Formula  Space group  Functional  Remark  Result
film of WP₂ (010) on Nb₂O₅ (001)  -  r2SCAN+rVV10  this method failed a lab check: work of separation  work of separation 0.693 J/m²
TbMg (110)/BeSe (110) contact  -  r2SCAN+rVV10 with HSE06 band edges  this method failed a lab check: a barrier's change between two metals on one substrate; 4f levels left out  electron barrier 0.969 eV; hole barrier 2.37 eV
Fm-3m HfC(100) on Fm-3m TaC(100)  -  r2SCAN+rVV10  -  work of separation 4.26 J/m²; shortest distance across 2.25 Å; contact potential 0.413 eV
bilayer with PtSTe on top of ZrNBr  -  HSE06 with r2SCAN's spin-orbit shift  unreliable, as it has next to no gap  calculated lower sheet's gap 2.58 eV; calculated upper sheet's gap 1.23 eV
Ti₃Sc₅N₈  R-3m, rhombohedral  r²SCAN  -  net magnetic moment 0.0 μB/atom
film of AuSn (10-11) on Cu₂HgSiTe₄ (001)  -  r2SCAN+rVV10  -  shortest distance across 2.63 Å; interface dipole 0.496 eV
Cmcm ScSi(111) on R-3m CdCN2(01-12)  -  r2SCAN+rVV10  this method failed a lab check: work of separation  work of separation 1.18 J/m²
film of BiAlO₃ (11-20) on YAlO₃ (001)  -  r2SCAN+rVV10  -  work of separation 3.52 J/m²; shortest distance across 1.88 Å; interface dipole 0.401 eV
amorphous Ta0.8Hf0.2O2.4 on GaN  -  r2SCAN with hybrid band edges  a learned potential made the glass  hole barrier 1.30 eV
LiCoO₂ (0001)/SnO₂ (101) junction  -  r2SCAN+rVV10 with HSE06 band edges  -  valence offset (film less substrate) 1.60 eV; conduction offset (film less substrate) 3.00 eV
PdRh on top of a-ZrO₂  -  r2SCAN with HSE06 band edges  a learned potential made the glass; doubtful  hole barrier 3.06 eV
film of Nb₅Ge₃ (110) on AlSb (110)  -  r2SCAN+rVV10  this method failed a lab check: work of separation  work of separation 2.29 J/m²
InSb (110)/hexagonal CdSe (10-10) junction  -  r2SCAN+rVV10 with HSE06 band edges  -  valence offset (film less substrate) 1.25 eV
film of Sb₂Te₃ (0001) on BaSiO₃ (001)  -  r2SCAN+rVV10  -  work of separation 0.275 J/m²; shortest distance across 3.02 Å; interface dipole 0.353 eV
film of Pd₁₃Te₃ (111) on Bi (0001)  -  r2SCAN+rVV10  -  work of separation 2.05 J/m²; shortest distance across 2.68 Å; contact potential 0.568 eV
Ba₂ZnAs₂ (010)/InSb (110) junction  -  r2SCAN+rVV10 with HSE06 band edges  -  valence offset (film less substrate) 0.102 eV; conduction offset (film less substrate) 1.13 eV